Calculations on an O atom (bonded to 3 In and 1 Zn; 3.22 Å from the defect) at an O vacancy (charge +2; the missing O was bonded to 3 In and 1 Zn; nearest metals Zn at 2.1 Å, In at 2.4 Å, In at 2.6 Å, In at 2.7 Å and Zn at 2.8 Å) in amorphous In-Zn-O with In:Zn = 1:1 with HSE06 on r²SCAN geometries (remark: such values missed their lab check; a learned potential made the glass) yield a C_Q(¹⁷O) of -2.27 MHz.